When hexagonal TiCoSi [#189] (-3% strain along [1-100], no Poisson relaxation) is calculated with DFT-PBE, the N(E) within ~0.2 eV of EF is 0.696 states/eV per atom, the strain energy Es is 12.40 meV per atom and the uniaxial stress (tension positive) is -10.24 GPa. We ran optB88-vdW on orthorhombic Fe5Ni3 [#65] (under biaxial strain of +2.4% in the (100) plane, other dimensions fixed) and found that its N(E) within ~0.2 eV of EF is 1.129 states/eV per atom, its spin polarization near EF is -7.73 % and its largest on-site spin moment is 2.334 μB. We ran DFT-PBEsol on orthorhombic VW2N3 [#38] (shear strain of +4.5% between the [010] and [100] directions) and found that its N(E) within ~0.2 eV of EF is 0.497 states/eV per atom. When purple plague (AuAl2) [Fm-3m] (+0.5% uniaxial strain along [111]) is calculated with DFT-r2SCAN, the N(E) within ~0.2 eV of EF is 0.294 states/eV per atom, the ⟨vF⟩ is 11.20 10⁵ m/s, the strain energy Es is 0.215 meV per atom and the uniaxial stress (tension positive) is 0.748 GPa. We ran vdW-DF-cx on rhombohedral CuCo [#166] (in the unit cell of RhCo) and found that its N(E) within ~0.2 eV of EF is 1.116 states/eV per atom, its ⟨vF⟩ is 3.114 10⁵ m/s, its spin polarization near EF is -69.59 % and its largest on-site spin moment is 1.639 μB. We ran DFT-PBEsol on A15 V3Au and found that its N(E) within ~0.2 eV of EF is 1.792 states/eV per atom. We ran DFT (LDA) on tetragonal BaIn4Ge3 [#123] and found that its N(E) within ~0.2 eV of EF is 0.448 states/eV per atom. We ran DFT (LDA) on 211 MAX phase Zr2AlC (under biaxial strain of -3% in the (0001) plane, other dimensions fixed) and found that its N(E) within ~0.2 eV of EF is 0.398 states/eV per atom. We ran DFT-PBEsol on cubic Ti3Ni5 [#229] and found that its N(E) within ~0.2 eV of EF is 1.168 states/eV per atom. When hexagonal Ta2NbWC4 [#187] (under biaxial strain of -3% in the (0001) plane, other dimensions fixed) is calculated with SCAN, the N(E) within ~0.2 eV of EF is 0.573 states/eV per atom. When hexagonal tantalum diboride (TaB2) [#191] (in the unit cell of VB2) is calculated with DFT-PBEsol, the N(E) within ~0.2 eV of EF is 0.227 states/eV per atom and the ⟨vF⟩ is 11.21 10⁵ m/s. We ran DFT-r2SCAN on rhombohedral FeCoNi2 [#166] (under biaxial strain of -1.5% in the (0001) plane, other dimensions fixed) and found that its N(E) within ~0.2 eV of EF is 0.846 states/eV per atom, its ⟨vF⟩ is 3.709 10⁵ m/s, its spin polarization near EF is -69.61 % and its largest on-site spin moment is 2.732 μB. We ran DFT-PBEsol on tetragonal K2AgFeH6 [#123] and found that its N(E) within ~0.2 eV of EF is 0.484 states/eV per atom, its spin polarization near EF is -80.58 % and its largest on-site spin moment is 2.148 μB. We ran r2SCAN+SOC on W7Re [P-4m2] (remark: doubtful) and found that its N(E) within ~0.2 eV of EF is 0.487 states/eV per atom. When tetragonal Hf2CoCu [#123] (in the unit cell of Ti2CoCu) is calculated with DFT-PBEsol, the N(E) within ~0.2 eV of EF is 0.718 states/eV per atom, the ⟨vF⟩ is 4.679 10⁵ m/s and the largest on-site spin moment is 0.000 μB. When trigonal SrCdAlSi2 [#156] is calculated with revTPSS, the N(E) within ~0.2 eV of EF is 0.397 states/eV per atom. We ran DFT-PBEsol on PtNiGeSi [Pm] (+3% biaxial strain in the (100) plane, other dimensions held) and found that its N(E) within ~0.2 eV of EF is 0.309 states/eV per atom, its strain energy Es is 25.81 meV per atom and its direction-averaged in-plane stress σip (positive for tension) is 9.128 GPa. When hexagonal Pt4SiGe [#187] is calculated with DFT-r2SCAN, the N(E) within ~0.2 eV of EF is 0.421 states/eV per atom. We ran LDA (VWN) on orthorhombic TiVN2 [#25] (biaxially strained by -1% in the (010) plane) and found that its N(E) within ~0.2 eV of EF is 0.769 states/eV per atom and its ⟨vF⟩ is 2.198 10⁵ m/s. We ran rev-vdW-DF2 on tetragonal TiCoGa5 [#123] (uniaxial strain ∥ [001]: -1%) and found that its N(E) within ~0.2 eV of EF is 0.425 states/eV per atom, its strain energy Es is 0.724 meV per atom and its uniaxial stress (tension positive) is -1.334 GPa. We ran LAK on orthorhombic Ta2Nb3C2N3 [#38] and found that its N(E) within ~0.2 eV of EF is 0.513 states/eV per atom. We ran DFT-PBE on Nb4VN5 [C2/m] (remark: not the ground state) and found that its N(E) within ~0.2 eV of EF is 0.516 states/eV per atom, its spin polarization near EF is 5.26 % and its largest on-site spin moment is 0.268 μB. When orthorhombic NbTa2Si6 [#21] (in the unit cell of NbV2Si6) is calculated with DFT-PBEsol, the N(E) within ~0.2 eV of EF is 0.350 states/eV per atom. We ran DFT-r2SCAN on tetragonal PtRhAl2 [#123] (under an applied pressure of 12 GPa) and found that its N(E) within ~0.2 eV of EF is 0.367 states/eV per atom. When orthorhombic PtSn4 [#68] (under biaxial strain of -3.6% in the (001) plane, other dimensions fixed) is calculated with DFT (LDA), the N(E) within ~0.2 eV of EF is 0.276 states/eV per atom, the strain energy Es is 41.24 meV per atom and the direction-averaged in-plane stress σip (positive for tension) is -8.505 GPa. When Al [Fm-3m] is calculated with WC, the N(E) within ~0.2 eV of EF is 0.384 states/eV per atom and the ⟨vF⟩ is 14.93 10⁵ m/s. We ran r2SCAN+rVV10 on ZrReS2Te2 [P-6m2] (at 1 GPa) and found that its N(E) within ~0.2 eV of EF is 0.893 states/eV per atom. When orthorhombic ZrW2TiSi4 [#25] (under an applied pressure of 8 GPa) is calculated with LAK, the N(E) within ~0.2 eV of EF is 0.336 states/eV per atom. When trigonal B3AlN2As2 [#156] is calculated with DFT-PBEsol, the N(E) within ~0.2 eV of EF is 0.038 states/eV per atom. When trigonal TiPtSe4 [#164] is calculated with GFN1-xTB (tight binding) (remark: doubtful: it relaxed to a cell whose proportions differ from the given one's by over 8%), the N(E) within ~0.2 eV of EF is 0.835 states/eV per atom. We ran revPBE+D3(BJ) on orthorhombic AgAlOSe [#25] (under an applied pressure of 0.5 GPa) (remark: doubtful) and found that its N(E) within ~0.2 eV of EF is 0.124 states/eV per atom. When hexagonal NbMoPt6 [#187] (+2% strain along [0001], no Poisson relaxation) is calculated with r2SCAN+rVV10, the N(E) within ~0.2 eV of EF is 0.521 states/eV per atom.